La2BiTe (Pmmm) | r2SCAN meta-GGA | DOS near E<sub>F</sub> (about ±0.4 eV) 0.520 states/eV per atom | total energy with respect to the I41/amd-ordered phase 0.632 meV atom⁻¹
In<sub>3</sub>Sc<sub>9</sub>N<sub>2</sub> (P-3m1) | HSE06 hybrid DFT | DOS near E<sub>F</sub> (about ±0.4 eV) 0.685 states/eV per atom
La<sub>8</sub>P<sub>2</sub>Te<sub>4</sub>SeS (C2/m) | optB88-vdW | DOS near E<sub>F</sub> (about ±0.4 eV) 0.415 states/eV per atom
Ta<sub>3</sub>Hf<sub>2</sub>W<sub>3</sub>C<sub>8</sub> (P2/m) | r2SCAN meta-GGA | DOS near E<sub>F</sub> (about ±0.4 eV) 0.293 states/eV per atom | shear modulus (VRH average) 224.4 GPa | E<sub>Hill</sub> 549.4 GPa | VRH Poisson's ratio 0.224 | aggregate compressional wave velocity V<sub>P</sub> 6.599 km/s | speed of sound (shear waves, polycrystal) 3.935 km/s
Zn<sub>2</sub>Cu<sub>2</sub>Pb<sub>3</sub>P<sub>4</sub> (P-3m1) | AM05 | DOS near E<sub>F</sub> (about ±0.4 eV) 0.221 states/eV per atom
L12 Pd<sub>3</sub>Cr, under biaxial strain of +1.6% in the (001) plane, other dimensions fixed | r2SCAN+rVV10 | DOS near E<sub>F</sub> (about ±0.4 eV) 1.117 states/eV per atom | maximum local spin moment 3.595 Bohr magnetons | ΔE vs. the undeformed cell 8.442 meV atom⁻¹ | mean biaxial stress (tension positive) 5.440 GPa
Fe<sub>5</sub>PdB<sub>2</sub> (Immm), magnetic ordering: ferromagnetic | r2SCAN meta-GGA | DOS near E<sub>F</sub> (about ±0.4 eV) 0.587 states/eV per atom | spin polarization near E<sub>F</sub> -40.35 % | maximum local spin moment 2.723 Bohr magnetons
PbGa<sub>5</sub>Sr<sub>5</sub> (P-6m2) | r2SCAN+rVV10 | DOS near E<sub>F</sub> (about ±0.4 eV) 0.340 states/eV per atom
GeIn<sub>4</sub>STe<sub>6</sub> (P-3m1), (0001) in-plane biaxial strain of -2% | HSE06 hybrid DFT | DOS near E<sub>F</sub> (about ±0.4 eV) 0.174 states/eV per atom
Mg3HfTi2Ag6 (Cmmm) | r2SCAN meta-GGA | DOS near E<sub>F</sub> (about ±0.4 eV) 0.576 states/eV per atom | spin polarization near E<sub>F</sub> 16.24 % | maximum local spin moment 1.150 Bohr magnetons
Pt<sub>3</sub>Pd<sub>3</sub>Ta<sub>2</sub>Mg<sub>4</sub> (P4/mmm) | r2SCAN meta-GGA | DOS near E<sub>F</sub> (about ±0.4 eV) 0.421 states/eV per atom
Sn<sub>4</sub>CuAuPd<sub>2</sub> (P312) | DFT (PBEsol) | DOS near E<sub>F</sub> (about ±0.4 eV) 0.377 states/eV per atom | ω<sub>max</sub>(Γ) of the simulation cell 218.2 cm⁻¹ | total energy with respect to the P-3m1-ordered phase 11.01 meV atom⁻¹
MnAl12 (Im-3), -1.5% biaxial strain in the (001) plane | DFT-LDA | DOS near E<sub>F</sub> (about ±0.4 eV) 0.292 states/eV per atom
Ni<sub>8</sub>PtFeMn<sub>2</sub> (Cm), (100) in-plane biaxial strain of +1.6% | DFT (PBEsol) | DOS near E<sub>F</sub> (about ±0.4 eV) 0.917 states/eV per atom | spin polarization near E<sub>F</sub> -8.05 % | maximum local spin moment 3.287 Bohr magnetons | ΔE vs. the undeformed cell 6.958 meV atom⁻¹ | mean biaxial stress (tension positive) 6.075 GPa
Ga<sub>2</sub>Mg<sub>4</sub>N (I4<sub>1</sub>/amd) | r2SCAN meta-GGA | DOS near E<sub>F</sub> (about ±0.4 eV) 0.140 states/eV per atom
RuTa<sub>15</sub> (Pm-3m) | SG4 | DOS near E<sub>F</sub> (about ±0.4 eV) 1.152 states/eV per atom
GaAlMn<sub>2</sub>Ge<sub>2</sub> (Imma), antiferromagnetic order between adjacent (110) planes | MVS | DOS near E<sub>F</sub> (about ±0.4 eV) 0.447 states/eV per atom | maximum local spin moment 3.104 Bohr magnetons
SbGa<sub>2</sub>Al<sub>4</sub>P<sub>7</sub> (Imm2) | DFT (PBEsol) | DOS near E<sub>F</sub> (about ±0.4 eV) 0.206 states/eV per atom
Sn<sub>2</sub>Cu<sub>3</sub>Ni<sub>6</sub>Pd (P-3m1) | vdW-DF | DOS near E<sub>F</sub> (about ±0.4 eV) 0.722 states/eV per atom
Mo<sub>3</sub>VS<sub>7</sub>Se (Cm), -3% [001] uniaxial strain | GFN1-xTB (tight binding) | DOS near E<sub>F</sub> (about ±0.4 eV) 0.552 states/eV per atom
ReTiS<sub>4</sub> (P-3m1), at p = 1 GPa | DFT-LDA | DOS near E<sub>F</sub> (about ±0.4 eV) 0.631 states/eV per atom | maximum local spin moment 0.000 Bohr magnetons
CrPt3As2 (Ibam) | DFT (PBEsol) (remark: not the ground state) | DOS near E<sub>F</sub> (about ±0.4 eV) 0.627 states/eV per atom | spin polarization near E<sub>F</sub> -1.00 % | maximum local spin moment 1.753 Bohr magnetons
In<sub>2</sub>PdNi (Pmmm), P4/mmm configuration | DFT (PBEsol) | DOS near E<sub>F</sub> (about ±0.4 eV) 0.436 states/eV per atom | total energy with respect to the Pmmm-ordered phase 14.67 meV atom⁻¹
NiZr<sub>2</sub>Si<sub>3</sub> (P6<sub>3</sub>/mmc) | DFT-LDA | DOS near E<sub>F</sub> (about ±0.4 eV) 0.416 states/eV per atom